First-principles data

r²SCAN predicts that triclinic ordered BaCu2SnSe0.5S2.5Te (P1) (remark: doubtful: it includes the strain energy of another functional's geometry) has a formation energy from the elements of -0.81 eV/atom.